Task: estimate the DFT (r2SCAN) result for a (021)-oriented surface of HfSnO4 (space group P2/c, No. 13).
Answer: surface formation energy 1.55 J m⁻²